Calculated properties

- SnAl$_2$Sr$_3$Ge (Imm2): PET-OMat-S (machine-learned potential) formation energy from the elements -0.50 eV/atom
- Ga$_5$P$_4$As (R-3m), on the lattice of In5P4As: DFT-r2SCAN mean nearest-neighbour (NN) spacing 2.549 Å, Ga-site bond length averaged over the 6 nearest neighbours 2.805 Å